First-principles data

orthorhombic Ge₂Si₂Sm₃ in Immm
functional: r2SCAN
resistivity scaling figure of merit ρ0 × λ: 28.8 10⁻¹⁶ Ω m²
ρ0λ along the optimal transport axis: 17.4 10⁻¹⁶ Ω m²
worst-axis ρλ product: 49.4 10⁻¹⁶ Ω m²
current spin polarisation (positive for majority spin): 0.00 %

orthorhombic Ge₂Pt in Pnnm
functional: r2SCAN
resistivity scaling figure of merit ρ0 × λ: 17.3 10⁻¹⁶ Ω m²
ρ0λ along the optimal transport axis: 14.2 10⁻¹⁶ Ω m²
worst-axis ρλ product: 19.7 10⁻¹⁶ Ω m²
current spin polarisation (positive for majority spin): 0.00 %

orthorhombic Nb₅RhTa₆ in Immm
functional: r2SCAN
resistivity scaling figure of merit ρ0 × λ: 7.5 10⁻¹⁶ Ω m²
ρ0λ along the optimal transport axis: 5.9 10⁻¹⁶ Ω m²
worst-axis ρλ product: 9.2 10⁻¹⁶ Ω m²
current spin polarisation (positive for majority spin): 0.00 %

Ti2Ge in P-62m
functional: r2SCAN+rVV10
resistivity scaling figure of merit ρ0 × λ: 21.0 10⁻¹⁶ Ω m²
ρ0λ along the optimal transport axis: 9.2 10⁻¹⁶ Ω m²
worst-axis ρλ product: 58.5 10⁻¹⁶ Ω m²
current spin polarisation (positive for majority spin): 0.00 %

GdCo3Si2 in Imma
functional: r2SCAN
resistivity scaling figure of merit ρ0 × λ: 31.2 10⁻¹⁶ Ω m²
ρ0λ along the optimal transport axis: 18.6 10⁻¹⁶ Ω m²
worst-axis ρλ product: 48.5 10⁻¹⁶ Ω m²
current spin polarisation (positive for majority spin): 22 %

La2CoSb4 in P-4m2
functional: r2SCAN
resistivity scaling figure of merit ρ0 × λ: 24.1 10⁻¹⁶ Ω m²
ρ0λ along the optimal transport axis: 16.5 10⁻¹⁶ Ω m²
worst-axis ρλ product: 285.5 10⁻¹⁶ Ω m²
current spin polarisation (positive for majority spin): 0.00 %

Y5CuPb3 in P63/mcm
functional: r2SCAN
resistivity scaling figure of merit ρ0 × λ: 31.9 10⁻¹⁶ Ω m²
ρ0λ along the optimal transport axis: 17.5 10⁻¹⁶ Ω m²
worst-axis ρλ product: 54.1 10⁻¹⁶ Ω m²
current spin polarisation (positive for majority spin): 0.00 %

hexagonal Al₃C₃Ti in P6₃/mmc
functional: r2SCAN
resistivity scaling figure of merit ρ0 × λ: 19.3 10⁻¹⁶ Ω m²
ρ0λ along the optimal transport axis: 13.0 10⁻¹⁶ Ω m²
worst-axis ρλ product: 541.8 10⁻¹⁶ Ω m²
current spin polarisation (positive for majority spin): 0.00 %